compound; space group; case; theory; remark; result
tetragonal Fe4Co3Pt; P4/mmm; using the Fe4Co3Ni cell parameters; AM05; -; "density of states within about 0.2 eV of the Fermi energy 1.009 states/eV per atom; degree of spin polarisation around EF -71.42 %; maximum local spin moment 2.669 Bohr magnetons"
cubic PtPdSi; F-43m; -; DFT-r2SCAN; -; "density of states within about 0.2 eV of the Fermi energy 0.517 states/eV per atom; average Fermi velocity 8.175 10⁵ m/s"
rhombohedral CoCu3Al3; R3m; -; DFT-PBEsol; -; "density of states within about 0.2 eV of the Fermi energy 0.496 states/eV per atom; degree of spin polarisation around EF -11.46 %; maximum local spin moment 0.551 Bohr magnetons"
VTiCN; P4/mmm; +1% uniaxial strain along [001]; DFT-r2SCAN; -; "density of states within about 0.2 eV of the Fermi energy 0.522 states/eV per atom; average Fermi velocity 5.034 10⁵ m/s"
tetragonal Co3Ni3Cd2C2; P4mm; +1% biaxial strain parallel to (110); DFT (LDA); -; "density of states within about 0.2 eV of the Fermi energy 0.744 states/eV per atom; maximum local spin moment 0.001 Bohr magnetons"
hexagonal Li4CuAsF3; P6/mmm; -; DFT-PBE; -; density of states within about 0.2 eV of the Fermi energy 0.448 states/eV per atom
orthorhombic CoNiGeSi; Pmm2; -; rev-vdW-DF2; doubtful: it relaxed to a cell whose proportions differ from the given one's by over 8%; "density of states within about 0.2 eV of the Fermi energy 0.589 states/eV per atom; average Fermi velocity 2.986 10⁵ m/s"
WCrCN; I-4m2; -; DFT (LDA); -; "density of states within about 0.2 eV of the Fermi energy 0.681 states/eV per atom; degree of spin polarisation around EF 15.19 %; maximum local spin moment 1.662 Bohr magnetons"